Simulation summary

formula & space group & system & functional & remark & result \\
\hline
Ge2Te3 & P-1, No. 2 & - & DFT-r2SCAN & - & volume 37.3 Å³/atom \\
Ba2Sc2O5 & Pbam & neutral O vacancy, O-rich & DFT-r2SCAN & - & defect formation energy 6.47 eV \\
Ba7Bi4O & C2/m, No. 12 & - & DFT-HSE06 & - & calculated least direct gap 1.38 eV \\
BaSr3Bi2O & I4mm, No. 107 & - & a search for surface states (r²SCAN) & a learned potential puts a cut that couldn't be used 0.17 J/m² lower & calculated semilocal surface band gap 1.06 eV \\